Computed values

a-HfO₂ slab with 6.7 surface OH per nm², reaction O-H* + HfCp(NMe2)3 → O-Hf(C5H5)(NMe2)2* + HNMe2 (HfCp(NMe2)3 = (cyclopentadienyl)tris(dimethylamido)hafnium) at a full inhibitor layer of methanethiol (bound by MeSH + OH* → CH3S* + H2O; 3.3 per nm²), less one molecule per cell,, 1.19 nm² slab cell, gas phase at 10 Pa | transition-state theory on ωB97M-V//r2SCAN+rVV10 (remark: not checked against measurements; a spectator ligand has slipped on or left its metal; one patch of a glass that a learned potential made; with estimated vibrations) | log10 of the rate constant of the reverse reaction in s⁻¹ at 250 °C 11.7
bare Ru(0001), reaction [C2H5O]* + HfCl4 → Cl* + [C2H5O]HfCl3* at a full inhibitor layer of ethanol (bound by EtOH → C2H5O* + ½ H2; 5.7 per nm²), less one molecule per cell,, 1.57 nm² cell, gas at 10 Pa | transition-state theory on r2SCAN+rVV10 (remark: not checked against measurements; an unconfirmed saddle; with estimated vibrations) | log10 of the rate constant of the reverse reaction in s⁻¹ at 250 °C 10.4 | log10 of the reactive uptake coefficient at 250 °C 0.0
amorphous SiO2 with 4.1 OH per nm², reaction O-H* + RuCp2 → O-Ru(C5H5)* + CpH (RuCp2 = bis(cyclopentadienyl)ruthenium), 1.45 nm² cell, gas at 10 Pa | transition-state theory on optB88-vdW//r2SCAN+rVV10 (remark: r2SCAN+rVV10 missed its lab check on sticking probabilities; includes a surface proton's move; one patch of a glass that a learned potential made; the reference surface relaxed to a lower form; the slab has a lower form) | log10 of the rate constant of the reverse reaction in s⁻¹ at 250 °C 12.5
clean tungsten (110) surface, reaction Zr(NMe2)4 → C8H23N4Zr* + H* (by C-H scission; Zr(NMe2)4 = tetrakis(dimethylamido)zirconium) at a full inhibitor layer of butanethiol (bound by BuSH → C4H9* + S* + ½ H2; 2.7 per nm²), less one molecule per cell,, 1.48 nm² slab cell, gas phase at 10 Pa | transition-state theory on optB88-vdW//r2SCAN+rVV10 (remark: not checked against measurements; from a constrained structure, not a true saddle; other bonds change too; the top may be a constrained point on the way into the layer; with estimated vibrations) | log10 of the rate constant of the reverse reaction in s⁻¹ at 250 °C 5.3 | log10 of the reactive uptake coefficient at 250 °C -1.0
TiN (100), bare, reaction RuO4 → RuO3* + O* at a full inhibitor layer of trimethoxy(phenyl)silane (bound by SiPh(OMe)3 → SiC8H11O2* + CH3O*; 1.1 per nm²), less one molecule per cell,, 1.78 nm² slab cell, gas phase at 10 Pa | transition-state theory on r2SCAN+rVV10 (remark: not checked against measurements; an unconfirmed saddle; other bonds change too; with estimated vibrations) | log10 of the rate constant of the reverse reaction in s⁻¹ at 250 °C -5.7 | log10 of the reactive uptake coefficient at 250 °C 0.0
clean cobalt (0001) surface, reaction MoO2Br2 → MoO2Br* + Br*, 0.84 nm² slab cell, gas phase at 10 Pa | transition-state theory on rev-vdW-DF2//r2SCAN+rVV10 (remark: this method missed its lab check on sticking probabilities) | log10 of the rate constant of the reverse reaction in s⁻¹ at 250 °C 10.5
bare amorphous Al2O3, reaction Hf(NEtMe)4 → Hf(NEtMe)3* + NEtMe* (Hf(NEtMe)4 = tetrakis(ethylmethylamido)hafnium), 1.11 nm² cell, gas at 10 Pa | transition-state theory on HSE06-D3(BJ)//r2SCAN+rVV10 (remark: r2SCAN+rVV10 missed its lab check on sticking probabilities; an unconfirmed saddle; crowded by its periodic images; one patch of a glass that a learned potential made; with estimated vibrations) | log10 of the rate constant of the reverse reaction in s⁻¹ at 250 °C 12.1
clean copper (111) surface, reaction HfCp(NMe2)3 → C11H22HfN3* + H* (by C-H scission; HfCp(NMe2)3 = (cyclopentadienyl)tris(dimethylamido)hafnium) at a full inhibitor layer of acetic acid (bound by AcOH → C2H3O2* + ½ H2; 6.7 per nm²), less one molecule per cell,, 1.48 nm² slab cell, gas phase at 10 Pa | transition-state theory on optB88-vdW//r2SCAN+rVV10 (remark: not checked against measurements; a product has no bond to the surface, and might desorb; an unconfirmed saddle; with estimated vibrations) | log10 of the rate constant of the reverse reaction in s⁻¹ at 250 °C 9.0
hydroxylated monoclinic ZrO2(-111), with 4.5 bridging OH per nm², reaction O-H* + SiMe2(NMe2)2 → O-SiMe2(NMe2)* + HNMe2 (SiMe2(NMe2)2 = bis(dimethylamino)dimethylsilane), 1.33 nm² cell, gas at 10 Pa | transition-state theory on r2SCAN+rVV10 (remark: this method missed its lab check on sticking probabilities) | log10 of the rate constant of the reverse reaction in s⁻¹ at 250 °C -2.9 | log10 of the reactive uptake coefficient at 250 °C -3.6
clean platinum (111) surface, reaction MoCl5 → MoCl4* + Cl* at a full inhibitor layer of 3-hexyne (bound by hexyne → C6H9* + ½ H2; 3.0 per nm²), 1.67 nm² slab cell, gas phase at 10 Pa | transition-state theory on r2SCAN+rVV10 (remark: not checked against measurements; a surface atom is drawn up, over an unknown barrier; an unconfirmed saddle; each molecule is taken to wait as the bound ion; with estimated vibrations) | log10 of the rate constant of the reverse reaction in s⁻¹ at 400 °C 9.9
clean molybdenum (110) surface, reaction [C4H9S]* + TaCl5 → Cl* + [C4H9S]TaCl4* at a full inhibitor layer of butanethiol (bound by BuSH → C4H9S* + ½ H2; 5.9 per nm²), less one molecule per cell,, 1.54 nm² slab cell, gas phase at 10 Pa | transition-state theory on optB88-vdW//r2SCAN+rVV10 (remark: not checked against measurements; from a constrained structure, not a true saddle; other bonds change too; the top may be a constrained point on the way into the layer; with estimated vibrations) | log10 of the rate constant of the reverse reaction in s⁻¹ at 400 °C -4.3
a-TiO₂ slab with 4.1 surface OH per nm², reaction O-H* + Ru(PhEt)(Et-chd) → O-Ru(PhEt)(Et-chd·H)* (Ru(PhEt)(Et-chd) = (1-ethyl-1,4-cyclohexadiene)(ethylbenzene)ruthenium), 1.46 nm² slab cell, gas phase at 10 Pa | transition-state theory on HSE06-D3(BJ)//r2SCAN+rVV10 (remark: r2SCAN+rVV10 missed its lab check on sticking probabilities; a higher saddle may lie on the way; a lower path may exist; one patch of a glass that a learned potential made; the saddle covers only part of the step) | log10 of the rate constant of the reverse reaction in s⁻¹ at 250 °C 6.3